Simulation summary

According to RPBE//r2SCAN+rVV10, the reaction C2H2N3* + H2 → triazole + H* at a full inhibitor layer of 1,2,4-triazole (bound by triazole → C2H2N3* + ½ H2; 5.4 per nm²) on bare Cu(111) (1.48 nm² cell) (remark: r2SCAN+rVV10 missed its lab check on layers' densities and losses) has a final-state energy with products adsorbed, relative to reactants at infinite separation of 0.08 eV, a reaction energy from the separated reactants to the separated products of -0.80 eV and a ΔE_des (gaseous product) of -0.88 eV.
At the rev-vdW-DF2//r2SCAN+rVV10 level, the reaction [C3H3N2]H* + Hf(NMe2)4 → [C3H3N2]Hf(NMe2)3* + HNMe2 (Hf(NMe2)4 = tetrakis(dimethylamido)hafnium) at a full inhibitor layer of imidazole (bound by imidazole + OH* → C3H3N2* + H2O; 3.3 per nm²), less one molecule per cell, on amorphous HfO₂ surface bearing 6.7 OH groups per nm² (lateral cell area: 1.19 nm²) (remark: not checked against measurements; one patch of a glass that a learned potential made; other bonds change too) shows a final-state energy with products adsorbed, relative to reactants at infinite separation of -1.99 eV and a reaction energy from the separated reactants to the separated products of -1.61 eV.
At the r2SCAN+rVV10 level, the reaction O-H* + Ru(tmm)(CO)3 → O-Ru(CO)3(tmm·H)* (Ru(tmm)(CO)3 = tricarbonyl(trimethylenemethane)ruthenium) at a full inhibitor layer of ethanol (bound by EtOH + OH* → C2H5O* + H2O; 4.5 per nm²), less one molecule per cell, on hydroxylated m-ZrO₂(1̄11) with 4.5 bridging OH/nm² (lateral cell area: 1.33 nm²) (remark: not checked against measurements; other bonds change too) shows a final-state energy with products adsorbed, relative to reactants at infinite separation of -1.04 eV.
At the rev-vdW-DF2//r2SCAN+rVV10 level, the reaction Hf(OtBu)4 → C16H35HfO4* + H* (by C-H scission; Hf(OtBu)4 = tetrakis(tert-butoxo)hafnium) on bare NiAl(110) (0.92 nm² cell) (remark: not checked against measurements) shows a final-state energy with products adsorbed, relative to reactants at infinite separation of -0.87 eV.
At the rev-vdW-DF2//r2SCAN+rVV10 level, the reaction O-[C5H10F3Si]* + MoCl5 → O-MoCl4* + [C5H10F3Si]Cl at a full inhibitor layer of (dimethylamino)dimethyl(3,3,3-trifluoropropyl)silane (bound by SiMe2(C2H4CF3)(NMe2) + H* → SiC5H10F3* + C2H7N; 1.8 per nm²) on amorphous Al2O3 with 7.2 OH per nm² (1.11 nm² cell) (remark: not checked against measurements; one patch of a glass that a learned potential made; other bonds change too; the slab has a lower form) shows a final-state energy with products adsorbed, relative to reactants at infinite separation of -0.77 eV and a reaction energy from the separated reactants to the separated products of -0.94 eV.
At the r2SCAN+rVV10 level, the reaction Ru(chd)(CO)2* + H2 → Ru(chd)(CO)(H2)* + CO (with further changes of bonds) on AlN(0001), with NH2 on three in four of the top Al atoms and NH3 on the rest, carrying the product of Ru(chd)(CO)3 → Ru(chd)(CO)2* + CO (1.00 nm² cell) (remark: not checked against measurements; the polar slab has an unscreened field; the reference surface relaxed to a lower form; the surface rearranged as it relaxed) shows a final-state energy with products adsorbed, relative to reactants at infinite separation of 1.38 eV, a reaction energy from the separated reactants to the separated products of 1.57 eV and a ΔE_des (gaseous product) of 0.19 eV.
At the HSE06-D3(BJ)//r2SCAN+rVV10 level, the reaction Mo(C6H6)2 → C12H11Mo* + H* (by C-H scission, and then H2O leaves to the gas, taking the surface's OH with it) on amorphous MoO₃, OH coverage 4.1 nm⁻² (native MoOx model) (lateral cell area: 1.46 nm²) (remark: not checked against measurements; a structure isn't fully relaxed; its electronic state is in doubt; one patch of a glass that a learned potential made; other bonds change too) shows a ΔEr for non-interacting reactants going to non-interacting products, with the surface annealed of -0.87 eV.
At the r2SCAN+rVV10 level, the reaction Ru(tmm)(CO)3 → Ru(tmm)(CO)2* + CO* (Ru(tmm)(CO)3 = tricarbonyl(trimethylenemethane)ruthenium) at a full inhibitor layer of p-toluidine (bound by toluidine → C7H8N* + ½ H2; 1.9 per nm²), less one molecule per cell, on clean (0001) facet of Ru (lateral cell area: 1.57 nm²) (remark: not checked against measurements) shows a final-state energy with products adsorbed, relative to reactants at infinite separation of -4.04 eV.
At the rev-vdW-DF2//r2SCAN+rVV10 level, the reaction Ru(C6H6)(chd·H)* + H2 → RuH(C6H6)* + chd·H2 on Ru(C₆H₆)(chd)-exposed amorphous TiO₂ (4.1 OH·nm⁻²) carrying O-Ru(C₆H₆)(chd·H)* from reaction with O-H* (lateral cell area: 1.46 nm²) (remark: not checked against measurements; one patch of a glass that a learned potential made) shows a final-state energy with products adsorbed, relative to reactants at infinite separation of 0.49 eV, a reaction energy from the separated reactants to the separated products of 1.03 eV and a ΔE_des (gaseous product) of 0.54 eV.
At the rev-vdW-DF2//r2SCAN+rVV10 level, the reaction MoCl5 → MoCl4* + Cl* at a full inhibitor layer of benzoic acid (bound by PhCOOH → C7H5O2* + ½ H2; 2.0 per nm²) on clean (110) facet of Mo (lateral cell area: 1.54 nm²) (remark: not checked against measurements) shows a final-state energy with products adsorbed, relative to reactants at infinite separation of -1.43 eV.
According to rev-vdW-DF2//r2SCAN+rVV10, the reaction Ru(acac)2(CO)2 → RuC12H14O6* (in which the surface's O-H bond parts; Ru(acac)2(CO)2 = bis(acetylacetonato)dicarbonylruthenium) on model of the native oxide film on cobalt, wurtzite CoO(0001) with bridging OH at a surface density of 5.7 nm⁻² (lateral cell area: 1.40 nm²) (remark: not checked against measurements; this method nearly closes the oxide's gap) has a final-state energy with products adsorbed, relative to reactants at infinite separation of -1.17 eV.
According to r2SCAN+rVV10, the reaction Ru(chd)(CO)2* + H2 → RuH(chd)(CO)2* + H* (with that H on an atom that held the fragment) on TiN(111), with a full layer of O in the places of the next N, and H on one O in three, carrying the product of Ru(chd)(CO)3 → Ru(chd)(CO)2* + CO (lateral cell area: 0.93 nm²) (remark: not checked against measurements; other bonds change too) has a final-state energy with products adsorbed, relative to reactants at infinite separation of 0.33 eV.
At the optB88-vdW//r2SCAN+rVV10 level, the reaction Ru(acac)3 → Ru(acac)2* + acac* (Ru(acac)3 = tris(acetylacetonato)ruthenium) on bare Pt(111) (1.67 nm² cell) (remark: not checked against measurements; a structure isn't fully relaxed; its electronic state is in doubt) shows a ΔEr for forming the adsorbed products from the non-interacting reactants, with the surface annealed of -2.20 eV.
According to rev-vdW-DF2//r2SCAN+rVV10, the reaction Mo(PhEt)2 → Mo(PhEt)* + PhEt (with further changes of bonds; Mo(PhEt)2 = bis(ethylbenzene)molybdenum) on dried a-SiO₂ substrate with strained Si exposed at the surface and free OH at 1.4 groups/nm² (lateral cell area: 1.45 nm²) (remark: not checked against measurements; one patch of a glass that a learned potential made; the slab has a lower form) has a ΔEr for non-interacting reactants going to non-interacting products, with the surface annealed of -0.17 eV.
According to RPBE//r2SCAN+rVV10, the reaction aniline → C6H6N* + H* (by C-H scission, on the surface's metal atoms) on clean distorted cubic-phase TaN(100) (lateral cell area: 1.54 nm²) (remark: not checked against measurements; a structure isn't fully relaxed; its electronic state is in doubt; the ideal slab's distortion is peculiar to this cell) has a ΔEr for forming the adsorbed products from the non-interacting reactants, with the surface annealed of -0.98 eV.
According to optB88-vdW//r2SCAN+rVV10, the reaction N-H* + Ni(dmap)2 → N-Ni(dmap)* + Hdmap (Ni(dmap)2 = bis(1-dimethylamino-2-propoxo)nickel) on amorphous Si₃N₄ with 4.3 NH₂ and 4.3 NH per 100 Å² of surface (lateral cell area: 2.33 nm²) (remark: not checked against measurements; its edge-sharing tetrahedra may be unusually reactive; one patch of a glass that a learned potential made; the slab has a lower form) has a reaction energy from the separated reactants to the separated products of 0.72 eV and a ΔEr for non-interacting reactants going to non-interacting products, with the surface annealed of 0.54 eV.